We ran r²SCAN+rVV10 on BaGe(BO3)2 in No. 167 and found that its enthalpy of formation is -2.63 eV per atom. We ran r²SCAN+rVV10 on PtHfTeSe6 in P2/m and found that its enthalpy of formation is -0.62 eV per atom.